## β-phase Si3N4(0001) at coverages of 6.0 NH2 nm⁻² and 6.0 NH nm⁻², reaction N-H* + SiHMe3 → N-SiMe3* + H2 (first ligand exchange), calculated in a cell of 1.50 square nanometers
transition-state theory on HSE06-D3(BJ)//r2SCAN+rVV10 results
remark: r2SCAN+rVV10 missed its lab check on barriers
log10 of the rate constant of crossing the barrier in s⁻¹ (from the adsorbed state, 300 °C): -2.9
log10 of the rate constant of crossing the barrier in s⁻¹ (from the adsorbed state, 400 °C): -0.7

## SiO2-on-Si(001) system compressed by 1.5% along both in-plane axes, O vacancy (charge 0; 2.7 Å into the amorphous SiO2 from the interface; nearest its centre are Si at 1.2 Å, Si at 1.5 Å and O at 2.2 Å) in a stack
PBEsol on HSE06 geometries results
remark: atoms' shifts narrowly missed their lab check; one small model of the interface
initial-state O 1s binding-energy shift caused by the defect (one atom 3.7 Å from the defect's centre, the higher in value of 2 sorts there): 0.05 eV
initial-state O 1s binding-energy shift caused by the defect (one atom 3.8 Å from the defect's centre): 0.01 eV
initial-state Si 2p binding-energy shift caused by the defect (one atom 3.8 Å from the defect's centre): 0.03 eV
initial-state Si 2p binding-energy shift caused by the defect (mean over 2 atoms 3.9 Å from the defect's centre): 0.01 eV